Computed values

W$_{4}$N$_{3}$ (I4/mmm) / AM05 / DOS near E$_{F}$ (about ±0.2 eV) 0.663 states/eV per atom